Calculated properties

Compound, Space group, System, Theory, Remark, Result
wolframite-type nickel molybdate, P2/c, "Ta_Ni, 1 in 4", DFT (PBEsol), not the ground state, net spin moment of the cell 3 μB; largest spin moment on one atom 1.201 μB
rhombohedral ScZr4Se8, R-3m, -, optB88-vdW, -, density of states within about 0.4 eV of the Fermi level 0.450 states/eV per atom
monoclinic In3Al2N3P2, Cm, -, HSE06 hybrid DFT, -, calculated widest gap near the Fermi level 0.464 eV; calculated gap between filled and empty levels 0.464 eV
trigonal tantalum disilicide (TaSi2), P3_112, "Sc_Ta, 1 in 9", r2SCAN meta-GGA, -, density of states within about 0.4 eV of the Fermi level 0.256 states/eV per atom